InSe2Y (R-3m) by DD-r²SCANH with spin-orbit coupling => excess of the least direct gap over the band gap by DD-r2SCANH 0.98 eV
Br2CuGaI2 (P-4) by DD-r²SCANH with spin-orbit coupling => excess of the least direct gap over the band gap by DD-r2SCANH 0.00 eV
F6LiNaPb2 (Fm-3m) by DD-r²SCANH with spin-orbit coupling => excess of the least direct gap over the band gap by DD-r2SCANH 0.00 eV
thortveitite-type Lu2O7Si2 by DD-r²SCANH with spin-orbit coupling => excess of the least direct gap over the band gap by DD-r2SCANH 0.00 eV
montroydite (HgO) by DD-r²SCANH with spin-orbit coupling => excess of the least direct gap over the band gap by DD-r2SCANH 0.46 eV
F14K4Sb2Sn (P-1) by DD-r²SCANH with spin-orbit coupling => excess of the least direct gap over the band gap by DD-r2SCANH 0.00 eV
BrClHg (Pnma) by DD-r²SCANH with spin-orbit coupling => excess of the least direct gap over the band gap by DD-r2SCANH 0.10 eV
half-Heusler LiMgP (F-43m) by DD-r²SCANH => excess of the least direct gap over the band gap by DD-r2SCANH 1.28 eV
Se2TlY (R-3m) by DD-r²SCANH with spin-orbit coupling => excess of the least direct gap over the band gap by DD-r2SCANH 0.88 eV
AcNaO2 (I4_1/amd) by DD-r²SCANH with spin-orbit coupling => excess of the least direct gap over the band gap by DD-r2SCANH 0.00 eV
B3C2Na5O10 (P-1) by DD-r²SCANH => excess of the least direct gap over the band gap by DD-r2SCANH 0.06 eV
BiNaO2 (C2/c) by DD-r²SCANH with spin-orbit coupling => excess of the least direct gap over the band gap by DD-r2SCANH 0.00 eV
B6Ga4O15 (R3) by DD-r²SCANH with spin-orbit coupling => excess of the least direct gap over the band gap by DD-r2SCANH 0.28 eV
BeF4NaRb (P3) by DD-r²SCANH with spin-orbit coupling => excess of the least direct gap over the band gap by DD-r2SCANH 0.04 eV
O4SrW (I4_1/amd) by DD-r²SCANH with spin-orbit coupling => excess of the least direct gap over the band gap by DD-r2SCANH 0.00 eV
Rb3As7 (Cm) by DD-r²SCANH with spin-orbit coupling => excess of the least direct gap over the band gap by DD-r2SCANH 0.09 eV